Simulation summary

formula; space group; case; theory; remark; result
Al2ZnTe4; P-42m, tetragonal; -; DFT-LDA; -; calculated E_gap 1.37 eV
AlSiP; P3m1, trigonal; -; PBEsol on HSE06 bands + SOC; -; "hole mobility parallel to c at T = 300 K 22.85 cm²/Vs; hole mobility along the stress direction at 300 K 22.85 cm²/Vs; mean hole mobility transverse to the applied stress at 300 K 195.5 cm²/Vs"
ZrSrP2O8; C2/m, monoclinic; -; r²SCAN+D3(BJ)-ATM; -; "minimum optical phonon frequency ω_min at the Γ point (imaginary modes negative) -43.11 cm⁻¹; mean high-frequency relative permittivity 2.915; long-wavelength index of refraction (isotropic average) 1.707"
Be3N2; P6_3/mmc, hexagonal; +2.4% (0001) biaxial strain, out-of-plane dimension fixed; PET-OMAD-S (machine-learned potential); -; minimum optical phonon frequency ω_min at the Γ point (imaginary modes negative) 201.7 cm⁻¹
ordered K0.5Na2.5H2F; Cmmm, orthorhombic; -; DFT (PBEsol); -; "directionally averaged hole effective mass (harmonic mean) 1.364 m₀; shear modulus (VRH average) 20.37 GPa; E_VRH 49.43 GPa; highest Gamma-point phonon wavenumber of the calculated cell 935.0 cm⁻¹; excess enthalpy over a mechanical mixture of I4/mmm K3H2F and I4/mmm Na3H2F 25.29 meV atom⁻¹; Poisson's ratio (Voigt–Reuss–Hill average) 0.213"
RbLiMg3O4; Cm; on the lattice of RbLiCd3O4; r2SCAN meta-GGA; without LO-TO splitting; highest Γ-point phonon frequency 526 cm⁻¹
YTeO; Cmce, orthorhombic; -; DFT (PBEsol); without LO-TO splitting; highest Γ-point phonon frequency 472 cm⁻¹
TlSbBr6; C2/m; -; DFT (PBEsol); -; electron effective mass m* 0.64 m₀